Calculated properties

CHfNNb (P3m1, #156)
functional: r2SCAN meta-GGA
density of states N(E) averaged over approximately E$_{F}$ ± 0.2 eV: 0.148 states/eV per atom

ordered ZnS$_{0.75}$Se$_{0.25}$ (R$\bar{3}$m, #166), 1.5 GPa
functional: DFT (PBEsol)
density of states N(E) averaged over approximately E$_{F}$ ± 0.2 eV: 0.165 states/eV per atom

Al$_{4}$CoRhTa$_{2}$ (R$\bar{3}$m, #166), 12 GPa
functional: DFT (PBE)
density of states N(E) averaged over approximately E$_{F}$ ± 0.2 eV: 0.678 states/eV per atom
electron spin polarization in an energy window around E$_{F}$: 10.71 %
largest on-site spin moment: 1.061 μ_B

simple cubic bismuth
functional: r2SCAN+rVV10
density of states N(E) averaged over approximately E$_{F}$ ± 0.2 eV: 0.507 states/eV per atom
Fermi velocity averaged over the Fermi surface: 18.02 10⁵ m/s

HfO$_{6}$RuSr$_{2}$ (C2/m, #12)
functional: vdW-DF-C09
density of states N(E) averaged over approximately E$_{F}$ ± 0.2 eV: 0.289 states/eV per atom
electron spin polarization in an energy window around E$_{F}$: -82.62 %
largest on-site spin moment: 1.264 μ_B

L10 CuNi (P4/mmm, #123), biaxial ε$_{∥}$ = -2.4%, (001) plane
functional: r2SCAN meta-GGA
remark: doubtful
density of states N(E) averaged over approximately E$_{F}$ ± 0.2 eV: 0.964 states/eV per atom

Ag$_{3}$In$_{3}$Ni$_{4}$ (P2/m, #10), biaxial ε$_{∥}$ = +2.25%, (100) plane
functional: DFT (PBE)
density of states N(E) averaged over approximately E$_{F}$ ± 0.2 eV: 0.634 states/eV per atom
strain energy E$_{s}$: 8.613 meV/atom
direction-averaged in-plane stress σ$_{ip}$ (positive for tension): 3.448 GPa

NbW$_{7}$ (P$\bar{4}$m2, #115), +1.6% strain applied along the [100] axis
functional: DFT-LDA
remark: doubtful
density of states N(E) averaged over approximately E$_{F}$ ± 0.2 eV: 0.457 states/eV per atom

AgCu$_{2}$In$_{2}$Ni (P$\bar{6}$m2, #187)
functional: WC
density of states N(E) averaged over approximately E$_{F}$ ± 0.2 eV: 0.331 states/eV per atom

C$_{4}$MoSi$_{3}$ (P3m1, #156)
functional: r2SCAN meta-GGA
density of states N(E) averaged over approximately E$_{F}$ ± 0.2 eV: 0.214 states/eV per atom

CoHf$_{2}$PdSi$_{4}$ (Pm, #6), 3 GPa
functional: optB88-vdW
density of states N(E) averaged over approximately E$_{F}$ ± 0.2 eV: 0.532 states/eV per atom

BiCdGeN (P3m1, #156)
functional: DFT (PBEsol)
density of states N(E) averaged over approximately E$_{F}$ ± 0.2 eV: 0.221 states/eV per atom
Fermi velocity averaged over the Fermi surface: 4.138 10⁵ m/s
second-order elastic constant C$_{11}$: 74.66 GPa
second-order elastic constant C$_{12}$: 37.07 GPa
second-order elastic constant C$_{13}$: 39.02 GPa
second-order elastic constant C$_{33}$: 83.81 GPa

Mo$_{2}$NbSe$_{8}$Ta, isolated sheet, +0.75% in-plane uniaxial strain perpendicular to the shortest lattice vector
functional: DFT-LDA
density of states N(E) averaged over approximately E$_{F}$ ± 0.2 eV: 0.616 states/eV per atom

ordered Ta$_{0.5}$Nb$_{0.5}$P (P3m1, #156)
functional: DFT (PBEsol)
remark: doubtful
density of states N(E) averaged over approximately E$_{F}$ ± 0.2 eV: 0.418 states/eV per atom

Cu$_{2}$O$_{5}$SnZn (P3m1, #156)
functional: DFT-LDA
density of states N(E) averaged over approximately E$_{F}$ ± 0.2 eV: 0.657 states/eV per atom
electron spin polarization in an energy window around E$_{F}$: -6.52 %
largest on-site spin moment: 0.067 μ_B

cubic perovskite BaNbO3 (Pm-3m)
functional: DFT (PBEsol)
density of states N(E) averaged over approximately E$_{F}$ ± 0.2 eV: 0.249 states/eV per atom